Computed values

r2SCAN run on CsRhF4 (P-1) finished: hole effective mass at 10° from [1−1−1] = 18 mₑ, hole effective mass at 17° from [111] = 20 mₑ